[r²SCAN-D4//ωB97X-D3(BJ)] process HfF4(C2H4)(g) + e⁻ → HfF3(C2H4)(g) + F⁺(g) + 2e⁻ (remark: not checked against measurements): thermochemical reaction threshold ΔE(0 K) = 23.48 eV